| compound | symmetry | case | method | result |
|---|---|---|---|---|
| rhombohedral Ti3W3Au2 | R32 | - | PET-MAD-S 1.6 (machine-learned potential) | lowest optical phonon at the zone centre (negative if imaginary) 83.32 cm⁻¹ |
| trigonal TlCdRhCl6 | P312 | (10-10) plane strained biaxially by -0.5% | PBEsol | volume 27 Å³/atom |
| tetragonal SiTe2 | I-42d | uniaxial strain ∥ [001]: +0.8% | PET-OMat-S (machine-learned potential) | mean lattice thermal conductivity at 300 K 1.504 W/(m K); lattice thermal conductivity across the c axis at 300 K 1.465 W/(m K); lattice thermal conductivity along the c axis at 300 K 1.583 W/(m K); mean lattice thermal conductivity at 300 K with a single isotope of each element 1.539 W/(m K) |
| monoclinic Sn2Cd2STe2Se | Pm | cell parameters taken from Sn2Ge2STe2Se | HSE06 | computed band gap 0.0 eV |